HNEt2 adsorbed on amorphous SiO2 with 4.1 OH per nm², coverage 0.69 per nm², reacted: C4H12N (with H from the surface, unbound) by HSE06-D3//r2SCAN+rVV10 (remark: the same calculation in r2SCAN+rVV10 missed its lab check; one small patch, and a learned potential made the glass; the surface is metastable, as it has a lower form; other products may be lower) → energy of reactive adsorption from the gas phase, negative for exothermic adsorption -1.33 eV
low-density a-InGaZnO4 (ρ = 5.53 g/cm³), In atom (bonded to 5 O; 3.48 Å from the defect) at interstitial H (charge +1; as a hydroxyl; nearest metals In at 2.5 Å, Zn at 2.6 Å, In at 2.6 Å, Zn at 2.7 Å and Ga at 2.9 Å) by LAK on r2SCAN geometries (remark: such values missed their lab check, which had only other elements; a learned potential made the glass; includes a lasting rearrangement of the glass) → quadrupole coupling constant C_Q of ¹¹⁵In 158 MHz
t-BaTiO3(001) (space group P4mm) between TiN(001) electrodes in short circuit, 16 cation planes thick, ending in TiO2 below and BaO above, rock-salt TiN strained to fit the film, abrupt single-domain model, polarized away from the top interface, at the interface that the polarization points away from by r2SCAN+rVV10 (remark: not checked against measurements; the electrode is strained by up to 6.1%) → d(outermost film cations–first electrode plane) 2.91 angstrom, buckling of the interfacial electrode plane 0.85 angstrom, electrode Bader charge (half nearest the interface) 2.22 e/nm², mean Bader charge q_Bader of the film's outermost O -1.29 e, height of the film's outermost O atom relative to its last cation plane 0.61 angstrom
isolated neutral C–Pd diatomic system, lowest electronic state identified by scalar-relativistic r2SCAN → energy spacing of the two most stable electronic configurations identified at an interatomic distance of 0.6 Å 0.29 eV, energy spacing of the two most stable electronic configurations identified at an interatomic distance of 0.7 Å 0.59 eV, energy spacing of the two most stable electronic configurations identified at an interatomic distance of 0.8 Å 0.68 eV, energy spacing of the two most stable electronic configurations identified at an interatomic distance of 0.9 Å 0.71 eV, energy spacing of the two most stable electronic configurations identified at an interatomic distance of 1 Å 0.68 eV, energy spacing of the two most stable electronic configurations identified at an interatomic distance of 1.1 Å 0.60 eV
reaction Al(N(CH3)2)2(Cp)* → Al(N(CH3)2)(Cp)* + N(CH3)2* on Al-terminated θ-CuAl2(001) by optB88-vdW//rev-vdW-DF2 (remark: this method puts whole depositions too far uphill) → reaction energy E_rxn, non-interacting separate adsorbates -0.01 eV
the gas-phase dissociative ionization e⁻ + Se(iPr) → Se + iPr⁺ + 2 e⁻ by ωB97M-V//ωB97X-D3(BJ) (remark: not checked against measurements) → thermochemical threshold at 0 K 9.77 eV
clean TiN(100) surface, reaction Ru(EtCp)2 → C14H17Ru* + H* (by C-H scission, on the surface's metal atoms; Ru(EtCp)2 = bis(ethylcyclopentadienyl)ruthenium) at a full inhibitor layer of 1,3-dimethylimidazol-2-ylidene (bound by IMe → C5H7N2* + ½ H2; 3.4 per nm²), lateral cell area: 1.78 nm² by r2SCAN+rVV10 → d(C–H) of the reacting pair at the TS 1.47 angstrom, d(H–Ti) of the reacting pair at the TS 2.60 angstrom, d(C–Ti) of the reacting pair at the TS 2.45 angstrom
Zr substituting for Hf at the 180° domain wall on (010) in ferroelectric orthorhombic (Pca2_1) HfO2, with the tetragonal pattern reversed and the polar layers in register, which is locally Pbca, at +1% biaxial strain across the polar axis, charge 0, defect at (0, 0, 0) of the non-polar parent's cell, one defect per 53 Å² of wall, wall moving with oxygen crossing the cation plane by PBEsol on r2SCAN+rVV10 geometries (remark: not checked against measurements) → migration barrier for the domain-wall step through the defect, easier direction 0.836 eV, energy barrier for the domain wall to step through the defect in the harder direction 0.841 eV, largest overall uphill energy for the domain wall to get past the defect, easier of the two directions 0.841 eV, overall activation energy for the domain wall to cross the defect, harder direction 0.843 eV, intrinsic domain-wall motion barrier (no defect) for the same wall area 0.836 eV
gas-phase reaction SnCl3(NEtMe) → SnCl2(NEtMe) + Cl by a collision-limit estimate on PBE0-D3(BJ) (remark: not checked against measurements) → upper-limit estimate of log10(k∞ / s⁻¹) at T = 200 °C -17.3, upper-limit estimate of log10(k∞ / s⁻¹) at T = 300 °C -11.2, upper-limit estimate of log10(k∞ / s⁻¹) at T = 400 °C -6.9
monoclinic ZrO2 (P21/c), In on Zr's site, net spin 2 μB at charge +1 and 1 μB at charge 0 by HISS + one-dimensional multiphonon theory with HSE06 coupling (remark: the same atoms are lower as another defect; the carrier changes its orbital on the way; the host also self-traps holes; from an extrapolated curve; near or past the s-wave limit, so it only shows fast capture; such values missed their lab check badly, and real capture can be far faster) → direct non-radiative multiphonon capture cross-section for holes at 300 K, defect initially in charge state 0 2.7e-14 cm²
clean Si(111)-2×2 with adatoms, band of the bend of SiH bonded to four Si (2 modes per cell) at the reacting site after the step PH3(g) → PH2* + H* (at an adatom and the nearest rest atom (bare Si and bare Si)), lateral cell size 1.5 nm² by r2SCAN+rVV10 (remark: the product may have lower forms) → intensity-weighted centroid of the harmonic frequencies 574 1/cm, ω_harm (D in place of H) 421 1/cm
Si(CH3)(N(CH3)2) surface species on Mo(110) by rev-vdW-DF2 → nearest-neighbour Si_ads–Mo_surf distance 2.55 angstrom, nearest-neighbour N_ads–Mo_surf distance 2.26 angstrom, carbon–silicon bond length in the adsorbate 1.90 angstrom, silicon–nitrogen bond length in the adsorbate 1.89 angstrom, nitrogen–carbon bond length in the adsorbate 1.48 angstrom
bare Cu(111) slab, reaction Hf(NMe2)4 → C8H23HfN4* + H* (by C-H scission; Hf(NMe2)4 = tetrakis(dimethylamido)hafnium) at a full inhibitor layer of pivalic acid (bound by tBuCOOH → C5H9O2* + ½ H2; 3.4 per nm²), A = 1.48 nm², P = 10 Pa by transition-state theory on r2SCAN+rVV10 (remark: not checked against measurements; the inhibitors move aside, over an unknown barrier; with estimated vibrations) → Arrhenius activation energy Ea with the adsorbed state as initial state, T = 250 °C 1.53 eV, log10 of the prefactor of the reaction from the adsorbed state in s⁻¹ at 250 °C 9.9, lg(k/s⁻¹) for the reaction starting from the adsorbed state, 250 °C -4.9, decadic logarithm of the reaction probability per incident molecule at 250 °C -19.1
gaseous SiBrI3, 10 Pa in N2 carrier gas at 100 Pa by unimolecular rate theory on ωB97M-V//PBE0-D3(BJ) (remark: this method missed its lab check on main-group rates) → upper-limit log10 k_tot (k_tot in s⁻¹), single-step unimolecular dissociation, all channels, 100 °C -20.9, upper-limit log10 k_tot (k_tot in s⁻¹), single-step unimolecular dissociation, all channels, 200 °C -13.5, upper-limit log10 k_tot (k_tot in s⁻¹), single-step unimolecular dissociation, all channels, 300 °C -8.9, upper-limit log10 k_tot (k_tot in s⁻¹), single-step unimolecular dissociation, all channels, 400 °C -5.7, T(k_tot,upper = 0.01 s⁻¹) for one-step unimolecular decomposition 585 °C
Mg-Hf co-doped wurtzite AlN with 16.7% Mg and 16.7% Hf on the cation sites, (0001) film, biaxial strain ε = +2%, one quasi-random cation arrangement in an Al32Mg8Hf8N48 cell by r2SCAN+rVV10 (remark: this method missed its lab check) → thickness coupling coefficient kt² 31.2 %
Ga-Lu co-doped wurtzite AlN with 4.17% Ga and 4.17% Lu on the cation sites, fully relaxed, single Al44Ga2Lu2N48 SQS by DFT-LDA (remark: not checked against measurements) → cell length a 3.116 angstrom, lattice parameter c 4.975 angstrom
Ca-Hf co-doped wurtzite AlN with 8.33% Ca and 8.33% Hf on the cation sites, (0001) film, biaxial strain ε = -3%, one quasi-random cation arrangement in an Al40Ca4Hf4N48 cell by r2SCAN+rVV10 → crystal volume per cation-sublattice site 21.56 Å³, c/a lattice parameter ratio 1.661, internal parameter u averaged over the cell 0.3762, σin-plane, mean (+ tensile, − compressive) -12.5 GPa
BPSG with an atomic ratio B:P:Si = 3:2:14 (modeled as Si28B6P4O75), reaction P-O + NH3 → P-NH2 + H-O of one molecule with one P-O bond, at a representative 1.57 Å P–O bond, attacked P coordinated by 4 O, leaving O by 1 P and 1 Si, P–O–Si angle 138° by PBE0-D3(BJ) on r2SCAN+rVV10 geometries (remark: barely checked against measurements; the glass is a bond-switching model; probably about 0.2 eV too low, to judge by coupled cluster on molecules; the highest of 2 saddles; the H passes by way of another atom; a higher saddle may lie on the way) → relative TS energy ΔETS (w.r.t. the gas-phase reactant and guest-free glass) 1.49 eV
Pt(MeCp)Me3 adsorbed on 4H-SiC(0001), with one OH on each top Si atom, coverage 1.02 × 10¹⁴ cm⁻², molecular state by r2SCAN+rVV10 (remark: an idealized termination) → d_min(H_ads···O_surf), nonbonded 2.35 angstrom
Ca-Ti codoped zincblende GaN with 8.33% and 8.33% of the cations replaced, respectively, fully relaxed, single Ga40Ca4Ti4N48 SQS by r2SCAN+rVV10 → effective number of nearest neighbors of Ga 4.0, average bond length lav of Ga 1.952 angstrom, effective number of nearest neighbors of Ti 3.9, average bond length lav of Ti 1.924 angstrom, effective number of nearest neighbors of Ca 4.0, average bond length lav of Ca 2.247 angstrom
Bi substituting for Al at the Σ7 (321)[-111] symmetric tilt grain boundary in fcc Al, one Bi atom per 0.30 nm² of boundary, pulled along its normal at 0 K with the lateral lattice held, 52-site bicrystal 4.9 Å across at its narrowest with boundaries 14 Å apart by RPBE (remark: not checked against measurements; the boundary with Bi gave way in part first, so it may depend much on the loading steps) → change in peak tensile stress relative to the pristine grain boundary -24.9 %
Si3Ge (P-4m2) with Sb on 0.694% of the Si sites (2.5×10²⁰ cm⁻³), ordered alloy, periodic array of neutral dopants, site beside 2 Si and 2 Ge, at the undoped r2SCAN lattice, site symmetry mm2, no spin-orbit coupling by TASK on r2SCAN geometries (remark: not checked against measurements; another form is close in energy, and other methods may prefer it; the sampled k-points may miss some valleys) → EF − E_CBM 0.300 eV
MoO2(C3H2O4)(OH)(H2O)⁻ (aq), distorted octahedral, singlet, ligand bound by 2 carboxyl O; ligand, in any protonation state: malonate by ωB97M-V/SMD//B3LYP-D4 with no outer waters → IAO partial charge of Mo 1.88 e, intrinsic atomic orbital charge on the malonate ligand -1.36 e, average IAO charge per oxo ligand -0.61 e, net charge of the coordinated OH group in the intrinsic atomic orbital basis -0.40 e, net IAO charge on the coordinated water molecule 0.10 e, IAO partial charge of the most positively charged hydrogen atom 0.429 e
amorphous oxide with a metal composition of In:Ga:Zn = 1:2:1, O atom (of a hydroxyl; neighbours Zn at 2.02 Å (which has 5 O), Zn at 2.19 Å (4 O), In at 2.21 Å (5 O); H at 0.978 Å; 0.98 Å from the defect) at interstitial H (charge +1; as a hydroxyl; nearest metals Zn at 2.3 Å, Ga at 2.5 Å, In at 2.7 Å, Zn at 2.8 Å and Ga at 3.0 Å), broadening of 1 eV, energy axis shifted so the ZnO peak matches experiment by LAK with a full core hole on r2SCAN geometries (remark: not checked against measurements; a learned potential made the glass; includes a lasting rearrangement of the glass) → X-ray absorption cross-section σ at O K-edge peak 1 of 2 1.19 Mb, O K-edge XAS intensity at the top of peak 2 of 2 (as a cross section) 0.47 Mb